Calculated properties

We ran MACE-MPA-0 (machine-learned potential) on Ni2FeMn (P4/mmm) and found that its E_f is -0.06 eV/atom.
When Sc4Se3Te3 (C2) is calculated with DFT (PBEsol), the E_f is -1.31 eV/atom.
We ran PBE+U on CrAgMgF6 (P321) and found that its E_f is -2.83 eV/atom.
When ReTiSnTe6 (Cm) is calculated with revPBE (remark: doubtful: it includes the strain energy of another functional's geometry), the E_f is -0.23 eV/atom.
We ran DFT-LDA on Ga5AlN5As (Cm) (remark: doubtful: it includes the strain energy of another functional's geometry) and found that its E_f is -0.57 eV/atom.
When V2NbTaO10 (P4) is calculated with DFT (PBEsol), the E_f is -2.62 eV/atom.
We ran DFT-LDA on Ga2TeSe (R3m) and found that its E_f is -0.42 eV/atom.
When CaPb2Zr3O9 (Amm2) is calculated with DFT (PBEsol), the E_f is -2.79 eV/atom.